[r²SCAN+rVV10] Cd(BrO3)2·2H2O (space group P212121, #19): n(Cd 4d) per atom summed over filled states = 10, occupied Cd 4d band centre relative to the VBM = -5.59 eV, n(H 1s) per atom summed over filled states = 0.4, occupied H 1s band centre relative to the VBM = -6.48 eV, n(Br 4p) per atom summed over filled states = 2.4, occupied Br 4p band centre relative to the VBM = -5.65 eV
[r²SCAN] ordered Sc3AsTe0.5S1.5 (space group C2/m, #12): n(Te 5s) per atom summed over filled states = 1.7, band center ε_5s − E_F of occupied Te states = -12.77 eV, n(Te 5p) per atom summed over filled states = 4.6, band center ε_5p − E_F of occupied Te states = -4.28 eV, n(S 3p) per atom summed over filled states = 4.8, band center ε_3p − E_F of occupied S states = -5.52 eV